crystal; case; theory; remark; result
a free-standing (101) film of 12 cation layers cut from polar orthorhombic (Pca21) ZrO2; polar axis c, with 1 × (OH⁻ added on the positive face and H⁺ added on the negative face) per 37 Å² cell; LDA on r²SCAN+rVV10 geometries; "not checked against measurements; rough, as the bare film leaves this phase"; energy change from the bare film (per pair of charges put on the faces, taking up H2O, negative if favorable) -2.961 eV
freestanding (100)-oriented tetragonal HfO₂ (P42/nmc) thin film with a thickness of 8 cation layers; indices referred to a 3.6 × 3.6 × 5.2 Å cell, 1 × (2 N substituting for 3 O) per 37 Å² surface cell on each side; LDA on r²SCAN+rVV10 geometries; "not checked against measurements; it may have no barrier to the lower form; rough, as the bare film leaves this phase; only metastable"; energy change from the bare film (per 3 O replaced by 2 N, taking up NH3 and giving off H2O, negative if favorable) 5.024 eV